First-principles data

Formula, Symmetry, System, Functional, Root-mean-square displacement of K along one axis at 298 K by PBEsol [Å]
hexagonal CsK2Zn3As3, P-62m, element: K, "PBEsol, harmonic", 0.158
KZnAs, P63/mmc, element: K, "PBEsol, harmonic", 0.141